AuSe3 (#2) was studied in optB86b-vdW, where its crystal density equals 7.89 g/cm³, its energy relative to the most stable decomposition products equals 25 meV atom⁻¹ and its DOS at the Fermi level equals 0.22 per eV per atom.